{"formula": "clean (0001) surface of β-Si₃N₄", "case": "surface N atom (bonded to 2 Si, and to Al of the adsorbate; 0.4 Å below the adsorbate-free surface's top heavy atom; one of 3 alike) beside reacted AlEt3 (split into Al (on N) and 3 × C2H5 (on Si)), areal coverage of 0.67 per square nanometer", "xc": "r2SCAN ΔSCF on r2SCAN+rVV10 geometries", "remark": "its lab check passed, but had no case like this; the surface is metastable, as it has a lower form; other products may be lower", "core-level N 1s binding energy (from the vacuum level of the adsorbate-free surface, calibrated to one measured line) [eV]": 402.42, "core-level N 1s binding-energy shift (relative to the substrate's own line) [eV]": -0.22, "initial-state part of the N 1s shift (relative to the substrate's own line) [eV]": -0.13, "final-state (screening) part of the N 1s shift (relative to the substrate's own line) [eV]": -0.09}